DFT results

Crystal & Symmetry & System & Method & Remark & E$_{form}$ [eV atom⁻¹] \\
\hline
orthorhombic NiPtSi$_2$ & Pmn2$_1$ & - & r2SCAN & doubtful: it includes the strain energy of another functional's geometry & -0.56 \\
TiNbCuRuAl₄ & P-4m2 & superlattice period 2 + 2 & PBE & - & -0.31 \\
monoclinic HfNbS$_8$TaZr & Pm & (2+2) SL & LDA & doubtful: it includes the strain energy of another functional's geometry & -1.60 \\
trigonal AlAs$_2$In$_2$Sb & P3m1 & - & PBEsol & - & -0.18 \\
MnFeCo6 & Pmm2 & 2 + 2 superlattice & PBE & doubtful & 0.06 \\
tetragonal Ag$_2$BiLi$_4$Sb & P-4m2 & (1+1) SL & revTPSS & doubtful: it includes the strain energy of another functional's geometry & -0.39 \\
Zr3Nb3Hg2 & P321 & 3 + 3 superlattice & PBEsol & - & -0.09 \\
orthorhombic CsHfLaO$_6$Zr & Amm2 & (2+2) SL & r2SCAN & - & -3.45 \\